First-principles data

Q: What does rev-vdW-DF2 give for an adlayer of atomic N on Si-terminated ZrSi2(021) (axes c < a < b) (0.92 nm² cell) (remark: not checked against measurements)?
A: The average formation energy per adsorbate with respect to N2 gas, 1.1 adsorbates/nm² is -1.23 eV and the average formation energy per adsorbate with respect to N2 gas, 4.4 adsorbates/nm² is -1.10 eV.

Task: estimate the HISS result for a Si dangling bond (backed by two Si and one Ge) with N in place of the Si near the interface of HfO2/SiO2 on Si0.75Ge0.25(001) strained to Si (Si0.75Ge0.25 side, 0.5 Å from interface 1, i.e. the upper (001) face of Si0.75Ge0.25 meeting SiO2) (remark: one site in one model; shallow levels aren't counted).
Answer: charge state stable throughout the band gap of Si0.75Ge0.25 0.00 e

Task: estimate the HSE06 result for the vacancy-F pair (VGa–FO) in β-Ga2O3 (C2/m) (charge +1, spin 3/2, on the Ga site with 4 O at a mean 1.84 Å and the O site with 3 Ga at a mean 1.91 Å, about Cs symmetry, nucleus: Ga with 4 O at 1.82 to 1.87 Å, 1.87 Å from the atom with the most spin, mean of 2 alike) (remark: the ground state is unsure; the isotropic part lacks core polarization).
Answer: isotropic hf interaction constant a of ⁶⁹Ga -33.1 MHz and anisotropic part (A∥ − a_iso)/2 of the ⁶⁹Ga hyperfine interaction 0.56 MHz

Task: estimate the LC-ωPBE-D3(BJ)/SMD//B3LYP-D4 with no outer waters result for the aqueous conversion of [Bi(C3H4N2)(H2O)7]³⁺ (dodecahedral, singlet, ligand bound by 1 ring N, protonated at ring N) to [Bi(C3H4N2)(H2O)5]³⁺ (pentagonal pyramidal, singlet, ligand bound by 1 ring N, protonated at ring N) (balanced by liquid water; ligand, in any protonation state: imidazole) (remark: not checked against measurements).
Answer: standard Gibbs energy change at 25 °C -1.8 kJ/mol

Task: estimate the HSE06 on r2SCAN geometries result for an O atom (bonded to 2 In, 1 Ga and 1 Zn; 3.99 Å from the defect) at an O vacancy holding one H (charge +1; as H on metal; the missing O was bonded to 2 Ga and 2 Zn; nearest metals Ga at 1.8 Å, Ga at 1.9 Å, Zn at 2.6 Å, Zn at 3.3 Å and Zn at 3.6 Å) in amorphous InGaZnO4 of low density (5.24 g/cm³) (remark: such values missed their lab check; a learned potential made the glass).
Answer: ¹⁷O QCC (C_Q) 3.21 MHz

Q: What does r2SCAN give for TlMo3Te3 (P6_3/m) (r2SCAN-relaxed structure) (remark: without dispersion, so weakly bound layers or chains may lie too far apart; its Fermi surface is small, so slight doping could change this greatly)?
A: The average Fermi velocity is 7.14 ×10⁵ m/s.

Task: estimate the r2SCAN on r2SCAN+rVV10 geometries result for a free-standing (010) film of 2 cation layers cut from polar orthorhombic (Pca21) HfO2 (polar axis c, with 2 × (O replaced by 2 F) on each face per 26 Å² cell) (remark: not checked against measurements).
Answer: ΔE_bulk of the parent phase relative to the m-phase (P21/c) 61.7 meV per cation

Q: What does transition-state theory on HSE06-D3(BJ)//r2SCAN+rVV10 give for the reaction O-H* + Si(nBu)(OH)3 → O-Si(nBu)(OH)2* + H2O (Si(nBu)(OH)3 = butyltrihydroxysilane) on amorphous SiO2 with 4.1 OH per 100 Å² of surface (1.45 nm² surface unit cell, gas-phase pressure of 10 Pa) (remark: r2SCAN+rVV10 missed its lab check on sticking probabilities; one patch of a glass that a learned potential made; the slab has a lower form; with estimated vibrations)?
A: The log10 of the rate constant from the adsorbed state in s⁻¹ at 250 °C is 0.2.